- RuSF (P3m1, No. 156): r2SCAN+rVV10 D(E) averaged from about 0.2 eV below to about 0.2 eV above EF 0.469 states/eV per atom, mean Fermi velocity ⟨vF⟩ 1.468 10⁵ m/s, DOS spin polarization near EF -48.06 %, maximum spin magnetic moment on a single atom 0.564 Bohr magnetons
- cadmium tin selenide CdSnSe2 (P4/mmm, No. 123), with the lattice vectors of CdHgSe2: HSE06 hybrid DFT D(E) averaged from about 0.2 eV below to about 0.2 eV above EF 0.144 states/eV per atom
- magnesium ruthenium germanide MgRu2Ge2 (I4/mmm, No. 139): N12 D(E) averaged from about 0.2 eV below to about 0.2 eV above EF 0.254 states/eV per atom, isotropic shear modulus μ (Hill approximation) 33.23 GPa, Hill-averaged Young's modulus 92.56 GPa, elastic stiffness coefficient c11 181.7 GPa, elastic stiffness coefficient c12 134.9 GPa, elastic stiffness coefficient c13 112.9 GPa
- MgAgAs (P4/nmm), on the lattice of MgAgSb: rMS-RPBEl D(E) averaged from about 0.2 eV below to about 0.2 eV above EF 0.102 states/eV per atom
- vulcanite CuTe (Pmmn, No. 59), +4.5% (001) biaxial strain: HSE06+D3(BJ) D(E) averaged from about 0.2 eV below to about 0.2 eV above EF 0.373 states/eV per atom, mean Fermi velocity ⟨vF⟩ 6.796 10⁵ m/s, average in-plane stress (tensile positive) 4.158 GPa
- intermetallic Zr2InZn6 (P6/mmm, No. 191): HSE06 hybrid DFT D(E) averaged from about 0.2 eV below to about 0.2 eV above EF 0.313 states/eV per atom
- intermetallic YZrCu (P4/nmm, No. 129): DFT-LDA D(E) averaged from about 0.2 eV below to about 0.2 eV above EF 0.812 states/eV per atom
- intermetallic HfAgPtPd (Pmmm, No. 47): rSCAN D(E) averaged from about 0.2 eV below to about 0.2 eV above EF 0.784 states/eV per atom, mean Fermi velocity ⟨vF⟩ 3.466 10⁵ m/s